Computed values

| formula | symmetry | case | theory | remark | result |
|---|---|---|---|---|---|
| HgZnSe2 | Pmc21 | - | LDA | without LO-TO splitting | highest-frequency Γ mode without LO–TO splitting 228 cm^-1 |
| Zr-V-Mo-Ga compound Zr2VMoGa2 | P-4m2 | - | HSE06 | - | elastic constant C33 299.7 GPa; elastic constant C44 97.47 GPa; Poisson's ratio (Hill) 0.328 |
| Nb-Al compound NbAl | C2/m | - | r²SCAN | - | DOS near EF (about ±0.4 eV) 0.451 states/eV per atom; maximum zone-centre vibrational frequency of the computational cell 330.1 cm^-1 |
| Y-Ag-Al compound Y2AgAl7 | P-4m2 | - | r²SCAN | - | DOS near EF (about ±0.2 eV) 0.331 states/eV per atom |
| Zr-In-Ga compound Zr6InGa | Pm-3 | - | PBEsol | - | calculated bandgap 0.00 eV |
| Re3Si4 (rhenium silicide) | I4/mmm | at 8 GPa | PBEsol | - | DOS near EF (about ±0.2 eV) 0.379 states/eV per atom |
| AgSbSn2 | P4/mmm | - | PET-MAD-S 1.6 (machine-learned potential) | doubtful: it relaxed to a cell whose proportions differ from the given one's by over 8% | lowest optical phonon frequency at Γ (imaginary shown as negative) -45.22 cm^-1 |
| BaCaZn2Si2 (barium calcium zinc silicide) | P-3m1 | - | PBEsol | - | DOS near EF (about ±0.2 eV) 0.231 states/eV per atom; Voigt–Reuss–Hill shear modulus 38.31 GPa; Hill Young's modulus EH 92.77 GPa; elastic constant C11 130.9 GPa; elastic constant C12 22.64 GPa; elastic constant C13 36.42 GPa |
| Se2S | C2 | -1.2% biaxial strain in the (010) plane | MACE-MPA-0+D3(BJ) (machine-learned potential) | - | E_strain 0.926 meV per atom; avg. in-plane stress (+ = tension) -0.467 GPa |
| MoRuIrO6 (molybdenum ruthenium iridium oxide) | P3m1 | +1% biaxial strain in the (0001) plane, other dimensions held | PBEsol | - | DOS near EF (about ±0.2 eV) 0.279 states/eV per atom; spin polarization near EF -1.60 %; largest single-site spin moment (m_max) 1.256 μ_B; E_strain 4.052 meV per atom; avg. in-plane stress (+ = tension) 6.684 GPa |
| Zn2Hg4Se5Te | P3m1 | +3% biaxial strain in the (10-10) plane | r²SCAN | - | lowest optical phonon frequency at Γ (imaginary shown as negative) 17.56 cm^-1 |
| half-Heusler ZrRhBi | - | - | PBEsol | - | hole effective mass (harmonic mean over directions) 0.371 m₀; Voigt–Reuss–Hill shear modulus 56.90 GPa; Hill Young's modulus EH 149.9 GPa; elastic constant C11 215.5 GPa; elastic constant C12 97.71 GPa |
| Ti-Ta-Mo-Al compound TiTaMoAl | F-43m | - | HSE03 | - | calculated bandgap 0.00 eV |
| chalcopyrite CdGeAs2 | I-42d | - | LDA | - | volume 24.5 Å³/atom |
| Ca4H7F | P-43m | - | PBEsol | doubtful | static εr 10.0 |
| MgGeP2O8 | C2/m | +2% uniaxial strain along [001], other dimensions held | r²SCAN | - | E_strain 1.631 meV per atom; longitudinal stress in uniaxial tension (+) or compression (−) 2.452 GPa |
| ZrSnS2Te2 | P3m1 | -1.5% uniaxial strain along [11-20] | HSE06+D3(BJ) | - | DOS near EF (about ±0.2 eV) 0.107 states/eV per atom; E_strain 1.414 meV per atom; longitudinal stress in uniaxial tension (+) or compression (−) -1.262 GPa |
| ZnMnF6 | R-3 | on the lattice of ZnIrF6 | MVS | - | largest single-site spin moment (m_max) 2.957 μ_B |
| ZrTe | P63mc | - | r²SCAN | - | theoretical density 6.312 g/cm^3; mean nearest-neighbour (NN) spacing 2.858 angstrom; lattice parameter a 3.748 angstrom; cell length c 9.466 angstrom; closest interatomic contact involving zirconium 2.858 angstrom |
| YAl2CNO | R-3m | - | PBEsol | doubtful | static εr 22.1 |
| 2H-WS2 | P63/mmc | - | optB88-vdW | - | lowest optical phonon frequency at Γ (imaginary shown as negative) 26.55 cm^-1 |
| L1₂-ordered Pt3Ag | - | - | WC+SOC | - | mean Fermi speed 3.621 10⁵ m/s |
| BaAu4ZnIn | I-4m2 | - | PBEsol | - | volume 20.5 Å³/atom |
| Ti-Ag compound TiAg5 | P4/mmm | - | PBEsol | without LO-TO splitting | highest-frequency Γ mode without LO–TO splitting 220 cm^-1 |
| BaAg2SnS2Se2 | C2 | +1% biaxial strain in the (001) plane | HSE06 | - | calculated bandgap 1.23 eV |
| CaMg2Se3 (calcium magnesium selenide) | P-3m1 | - | TASK | - | electron effective mass 0.47 m₀ |
| Ta2Hf2MoP5 (tantalum hafnium molybdenum phosphide) | P-6m2 | - | PET-OMat-S (machine-learned potential) | - | lowest optical phonon frequency at Γ (imaginary shown as negative) 70.32 cm^-1 |
| VPbO2 (vanadium lead oxide) | R-3m | +2% uniaxial strain along [1-100] | PBEsol+DMFT | - | calculated bandgap 0.00 eV |
| AuSbS2 | Pm | - | rev-vdW-DF2 | - | volume 26.4 Å³/atom |
| Ir-Rh-Sn compound IrRhSn4 | P4/mmm | - | LDA | - | DOS near EF (about ±0.2 eV) 0.403 states/eV per atom |
| Cs4OI2 | I4/mmm | - | AM05 | - | electron effective mass 0.33 m₀ |
| Mg2CdZnSe4 (magnesium cadmium zinc selenide) | Amm2 | - | OFR2 | - | volume 25.4 Å³/atom |